α-cristobalite SiO2(101) with 4.9 single silanols per nm², band of the symmetric C-H stretch of CH3 bonded to Si (one mode per cell) at the reacting site after the step O-H* + SiMe2(NMe2)2 → O-SiMe(NMe2)2* + CH4, 1.6 nm² cell; rev-vdW-DF2 (remark: the product may have lower forms); mean bond distance of the stretching bonds: 1.103 Å